Computed values

Within PBEsol on rescaled r2SCAN geometries, cleavage along a (111) plane doped with Pt at Al sites in Al in Fm-3m, No. 225 (Γ_Pt = 3.63 nm⁻² (1 per 4 primitive 2D cells), cell charge q = 0, cleaved between atomic planes spaced by 2.30 Å) (remark: not checked against measurements) is found to have a relaxed work of separation (both faces together) of 1.992 J/m².